Computed values

We ran r2SCAN on HSE06 geometries on Si on Ga's site next to a vacancy of Ga in wurtzite GaN (P63mc) (charge 0, spin 1, about C1 symmetry, nucleus: Ga with 4 N at 1.93 to 1.95 Å, 1.93 Å from the atom with the most spin) (remark: the ground state is unsure) and found that its ⁶⁹Ga nuclear quadrupole coupling eQV_zz/h is 8.32 MHz and its spin-up minus spin-down electron count in the atom's Voronoi cell is -0.003 electrons.